Calculated properties

r2SCAN+rVV10 gives Ru_Co (next to 8 Co and 4 Fe) in FeCo₂Ni₂ in I4mm, #107 (on 1 of 18 sublattice sites) (remark: doubtful: it includes the strain energy of another functional's geometry) a ΔE_sub of 0.7 eV.